First-principles data

Compound  Symmetry  Theory  Magnetization M [μ_B/atom]
CoAl2TeO8  Cmmm  PBEsol  0.08